Calculated properties

Crystal	Space group	Functional	Shear modulus [GPa]	Young's modulus [GPa]
BaCr5S8	C2/m	r2SCAN	41	102